First-principles data

Calculations on yttrium(III) selenide (space group No. 166) (using the Sc2Se3 cell parameters) with HSE06+D3 yield a calculated energy gap of 2.0 eV.